CoSi2 (Fm-3m), self-supporting film (orientation (100), thickness 0.71 nm), 5 atomic layers, Si-terminated on both sides, ordered F adlayer of 7.1 atoms/nm² on the top surface, T = 300 K, transport along [001] by PBEsol on rescaled r²SCAN geometries (remark: not checked against measurements) => width-normalised Sharvin conductance G_Sh/W 6.76 G₀/nm, Sharvin conductance per unit cross section G_Sh/A 0.739 ×10¹⁵ S/m², (G_bal/A)/(G_bal/A)_bulk 0.917, relative conductivity σ/σ_bulk (constant-τ approximation, same τ for both) 0.630, ballistic conductance relative to the clean film along the same crystal direction 0.905
MoSi2 (I4/mmm), self-supporting film (orientation (110), thickness 0.91 nm), 4 atomic layers thick, [1-1-1] transport direction, T = 300 K by RPBE on rescaled r²SCAN geometries (remark: not checked against measurements) => width-normalised Sharvin conductance G_Sh/W 4.82 G₀/nm, Sharvin conductance per unit cross section G_Sh/A 0.408 ×10¹⁵ S/m², (G_bal/A)/(G_bal/A)_bulk 2.81, relative conductivity σ/σ_bulk (constant-τ approximation, same τ for both) 1.88
Ir (Fm-3m), self-supporting film (orientation (111), thickness 1.78 nm), 8 atomic layers thick, [1-21] transport direction, T = 300 K by DFT-r2SCAN (remark: not checked against measurements) => width-normalised Sharvin conductance G_Sh/W 38.6 G₀/nm, Sharvin conductance per unit cross section G_Sh/A 1.68 ×10¹⁵ S/m², (G_bal/A)/(G_bal/A)_bulk 0.845, relative conductivity σ/σ_bulk (constant-τ approximation, same τ for both) 0.726